We ran PET-MAD-S 1.6 (machine-learned potential) on NaBrF6 in R-3m and found that its min. optical phonon freq. at Γ (imag. as negative) is -123.7 1/cm.

We ran LDA on VFeCoNi in Pmmm and found that its min. optical phonon freq. at Γ (imag. as negative) is 197.8 1/cm.